C4H6O2S2 (space group P-1, #2), external pressure of 1.5 GPa / DD-r²SCANH / calculated smallest direct gap 5.316 eV
Tl2SiS3 (space group C2/m) / HSE12s / calculated smallest direct gap 2.789 eV; vs experimental value: Tl2SiS3 (P-1): band gap 2.6 eV